An O atom (bonded to 1 In, 1 Ga and 2 Zn; 3.10 Å from the defect) at an O vacancy holding two H (charge 0; as two H on metals; the missing O was bonded to 1 In, 1 Ga and 2 Zn; nearest metals Ga at 1.9 Å, Zn at 2.1 Å, Zn at 3.1 Å, In at 3.3 Å and In at 3.4 Å) in non-crystalline InGaZnO4 formed by cooling at 270 kelvin per picosecond was studied in r2SCAN (remark: not checked against measurements; a learned potential made the glass; includes a lasting rearrangement of the glass; with the core hole its sign may differ), where its initial-state O 1s binding-energy shift (relative to its element's mean in the defect-free film) equals 0.41 eV and its initial-state O 1s binding-energy shift (relative to the same atom without the defect) equals 0.07 eV.
The reaction O-H* + SiH2(NEt2)2 → O-SiH(NEt2)2* + H2 (first ligand exchange) on α-cristobalite SiO2(101) with a single-silanol density of 4.9 nm⁻² (cell area 1.63 nm²) was studied in transition-state theory on rev-vdW-DF2//r2SCAN+rVV10 (remark: r2SCAN+rVV10 missed its lab check on barriers), where its log10 of the rate constant of crossing the barrier in s⁻¹ (from the adsorbed state, 100 °C) equals -5.6, its log10 of the rate constant of crossing the barrier in s⁻¹ (from the adsorbed state, 200 °C) equals -1.9, its log10 of the rate constant of crossing the barrier in s⁻¹ (from the adsorbed state, 300 °C) equals 0.5 and its log10 of the rate constant of crossing the barrier in s⁻¹ (from the adsorbed state, 400 °C) equals 2.2.
Ge-Si bond breaking by F⁻(aq) in SiGe modeled as a GeH(GeH3)(SiH3)-SiH3 cluster (3 additional explicit water molecules, 1 M etchant, direct pathway without an adduct, not the lowest path found) was studied in PBE0-D3(BJ)/SMD//B3LYP-D4 (remark: this method missed its lab check; rough, as a constrained structure stands in for a saddle; ωB97M-V's barriers for Ge and SiGe are far above those from measured etch rates), where its Gibbs energy barrier at 25 °C (largest rise from the reactants or any minimum reached first) equals 185.9 kJ/mol.
the bimolecular surface reaction of WBr5 and BH2 adsorbates to WBr4 and BH2Br adsorbates on the (110) face of tungsten was studied in RPBE//rev-vdW-DF2 (remark: this method puts whole depositions too far uphill), where its reaction energy (each species adsorbed separately) equals -0.14 eV.
the gas-phase reaction MoOCl4 + SiF(OSiH3)3 → MoOCl3F + SiCl(OSiH3)3 (second reactant: a molecular model of a fluoride; surface modeled: silica) was studied in ωB97M-V//ωB97X-D3(BJ) (remark: not checked against measurements), where its activation enthalpy at 298 K (from separated reactants, singlet path) equals 76.0 kJ/mol.
Bis(ethylcyclopentadienyl)ruthenium adsorbed on a full inhibitor layer of (dimethylamino)trimethylsilane (bound by SiMe3(NMe2) → SiC4H12N* + CH3*; 0.9 per nm²) on pristine amorphous Al2O3 (surface cell area 1.11 nm²) was studied in r2SCAN+rVV10 (remark: one patch of a glass that a learned potential made), where its shortest distance from the molecule's H to the surface's Al equals 2.98 Å, its height of the precursor's Ru above the undisturbed layer's top heavy atom equals 0.6 Å and its net Bader charge of the adsorbed molecule equals -0.02 e.
Within rev-vdW-DF2//r2SCAN+rVV10, the reaction [C4H10O3P]H* + HfCl4 → [C4H10O3P]HfCl3* + HCl at a full inhibitor layer of butylphosphonic acid (bound by BuPO3H2 + OH* → PC4H10O3* + H2O; 4.5 per nm²), less one molecule per cell, on m-ZrO2(-111) hydroxylated with 4.5 bridging OH nm⁻² (surface cell area 1.33 nm²) (remark: not checked against measurements; an unconfirmed saddle; the reference layer relaxed to a lower form) is found to have a transition-state energy (relative to the separated reactants) of 0.17 eV and an activation barrier (from the adsorbed state) of 0.60 eV.
Within HSE06, F interstitial in 2:1:1 (In:Ga:Zn) amorphous In-Ga-Zn oxide (fluoride site in the -1 state, F bound to 3 In (2.26, 2.44, 2.47 Å), EF at the CB edge, vs. ½F2) (remark: a learned potential made the glass; not checked against measurements; one site in one model) is found to have a formation energy (charge -1) of -2.84 eV.
the Σ19 (532)[-111] symmetric tilt grain boundary in bcc Mo was studied in LAK + Landauer transport (remark: the same calculation in r2SCAN missed its lab check), where its specific resistance equals 0.794 fΩ m², its mean electron reflection probability equals 47.7 % and its Landauer conductance per area equals 0.6007 ×10¹⁵ S/m².
Within CCSD(T)//PBE0-D3(BJ), the gas-phase reaction [La(OH)3]2 → 2 La(OH)3 (remark: not checked against measurements) is found to have a dissociation enthalpy at 298 K of 230.4 kJ/mol.
Within PBEsol on HSE06 geometries, P at the Si position (P_Si) in beta-trisilicon tetranitride (P63/m) (charge 0, spin 1/2, about C1 symmetry, nucleus: Si with 4 N at 1.72 to 1.74 Å, 3.15 Å from the atom with the most spin) (remark: this charge is never the stable one) is found to have a net spin on the atom (in its Voronoi cell) of 0.040 electrons.
Within HSE06 ΔSCF on r2SCAN geometries, an In atom (neighbours O at 2.07, 2.09, 2.14, 2.18 and 2.28 Å; nearest metal Ga at 2.88 Å; 2.44 Å from the defect) at interstitial H (charge +1; as a hydroxyl; nearest metals Zn at 2.4 Å, Ga at 2.4 Å, In at 2.4 Å, Ga at 2.8 Å and In at 2.8 Å) in amorphous InGaZnO_x (In/Ga/Zn molar ratio 1/2/1) (remark: not checked against measurements; a learned potential made the glass; without the cell's charged background, about 0.2 eV higher per unit of positive charge) is found to have a core-level In 3d binding-energy shift (relative to its element's mean in the defect-free film) of 0.43 eV.
Cd on Al's site in wurtzite AlN (P63mc) (net spin 2 μB at charge +1 and 1 μB at charge 0) was studied in HISS (remark: such values missed their lab check), where its relaxation energy (charge +1, from the geometry of charge 0) equals 0.62 eV, its Huang Rhys factor (charge +1, from the geometry of charge 0) equals 11, its effective phonon energy (charge +1, along the +1/0 configuration coordinate) equals 44 meV, its relaxation energy (charge 0, from the geometry of charge +1) equals 0.70 eV, its Huang Rhys factor (charge 0, from the geometry of charge +1) equals 12 and its effective phonon energy (charge 0, along the +1/0 configuration coordinate) equals 51 meV.
Within HSE06, a C interstitial defect (C_i) in ScAl7N8 (Cm) (alloy with ordered site occupancies) (remark: a lower state may be missing; the host's gap may be too narrow; this method missed its lab check) is found to have a transition level above valence band (+4/+3) of 1.08 eV, a transition level below conduction band (+4/+3) of 4.29 eV, a transition level above valence band (+3/+2) of 1.39 eV, a transition level below conduction band (+3/+2) of 3.99 eV, a transition level above valence band (+2/+1) of 2.29 eV and a transition level below conduction band (+2/+1) of 3.08 eV.
the reactant complex of the gas-phase protolysis Ru(EtCp)(dmpd) + HCOOH → Ru(EtCp)(HCOO) + Hdmpd (singlet; Hdmpd: 2,4-dimethyl-1,3-pentadiene, dmpd: 2,4-dimethylpentadienyl) was studied in ωB97M-V//ωB97X-D3(BJ) (remark: not checked against measurements), where its enthalpy at 298 K relative to the separated reactants equals -39.8 kJ/mol.
Within r2SCAN, an O atom (bonded to 4 In; 3.00 Å from the defect) at interstitial H (charge -1; as a hydroxyl; nearest metals In at 2.6 Å, In at 2.7 Å, In at 3.0 Å, In at 3.2 Å and In at 3.2 Å) in glassy In2O3 (remark: such values missed their lab check; a learned potential made the glass; it may ionize in a larger cell; metals trap two of the electrons, and in HSE06 such forms are almost never as stable as charge +1; includes a lasting rearrangement of the glass) is found to have a quadrupole coupling C_Q of ¹⁷O of 2.75 MHz and a field-gradient asymmetry η of 0.67.
Within RPBE on r2SCAN geometries, Ru vacancy (v_Ru) diffusion in RuTi (Pm-3m) (self-diffusion, element-rich limits from the pure elements or the onset of spontaneous vacancy formation, other compounds neglected) (remark: the same calculation in r2SCAN missed its lab check; an upper bound; diffusion in real samples may be far faster) is found to have an activation energy of diffusion with equilibrium vacancies (Ru-rich) of 6.46 eV and an activation energy of diffusion with equilibrium vacancies (Ti-rich) of 4.98 eV.
Within LDA, rutile-structured TiO2 with Y-for-Ti and F-for-O substitutions (1 and 1, respectively, per 16-f.u. supercell) (lowest-energy configuration in the search, zero-stress geometry, symmetry Cm, a ≤ b along the parent rutile axes) (remark: not checked against measurements; the rutile cell can't hold a distortion that may lower it; functionals disagree on how polar it is; undoped rutile TiO2 comes out much too soft; includes local shifts around the defects) is found to have a mean polar displacement of Ti along a of 0.007 Å, a mean polar displacement of Ti along b of 0.007 Å and a mean polar displacement of Ti along c of 0.004 Å.
CCHCHCHCH(C)O adsorbed on Ru(10-11) was studied in rev-vdW-DF2 (remark: this method missed its lab check), where its formation energy (against CH4(g), H2O(g) and H2(g)) equals 5.23 eV.
The Ti–N complex (Ti_Hf–N_i) in monoclinic hafnium dioxide (minimum-energy configuration at every charge state) was studied in r2SCAN (remark: not checked against measurements), where its lowest principal value of the elastic dipole (positive if it expands the crystal) (charge +1, Fermi level at the valence band top) equals -7.5 eV, its middle principal value of the elastic dipole (positive if it expands the crystal) (charge +1, Fermi level at the valence band top) equals -0.7 eV and its highest principal value of the elastic dipole (positive if it expands the crystal) (charge +1, Fermi level at the valence band top) equals 1.9 eV.
Within PBEsol, Cu hopping between interstitial positions in magnesium monoxide (MgO) (path: the lowest for long-range travel, charge +1) (remark: not checked against measurements) is found to have a migration barrier of 0.19 eV, a migration volume (positive if pressure raises the barrier) of 1.2 Å³, a slope of the migration barrier with tensile biaxial strain in the (001) plane (minimum over orientations) of -215 meV/%, a slope of the migration barrier with tensile biaxial strain in the (001) plane (maximum over orientations) of 84 meV/%, a slope of the migration barrier with tensile strain under uniaxial stress along [110] (minimum over orientations) of -152 meV/% and a slope of the migration barrier with tensile strain under uniaxial stress along [110] (maximum over orientations) of 39 meV/%.
Within scalar-relativistic LDA, an isolated pair of neutral Ne and Mg atoms (lowest electronic state found, relative to the separate atoms) (remark: not checked against measurements) is found to have an interaction energy (1.4 Å apart) of 4.519 eV, an interaction energy (1.5 Å apart) of 2.942 eV, an interaction energy (1.6 Å apart) of 1.982 eV, an interaction energy (1.8 Å apart) of 0.993 eV, an interaction energy (2 Å apart) of 0.545 eV and an interaction energy (2.2 Å apart) of 0.304 eV.
ZrCd (P4/nmm) (r2SCAN structure) was studied in r2SCAN with spin–orbit coupling + Boltzmann transport with a constant mean free path (remark: the same calculation in r2SCAN missed its lab check), where its apparent carrier density from the size of the mean Hall coefficient at 295 K equals 2.38 ×10²² cm⁻³ and its Hall mobility at 295 K per nm of mean free path equals 1.97 cm²/(V s).
Within r2SCAN+rVV10//rev-vdW-DF2, the reaction Rh(cod)* → Rh(cyclo[CCH2CH2CHCHCH2CH2CH])* + H* on Rh(211) (cod: 1,5-cyclooctadiene) (remark: this method puts whole depositions too far uphill; the slab's lower magnetic state isn't used) is found to have a reaction energy (each species adsorbed separately) of -0.29 eV.